Computed values

PBEsol gives the (106) surface of intermetallic Ir₆BeZnGa₄ [P4mm, No. 99] an E_surf of 1.96 J m-2.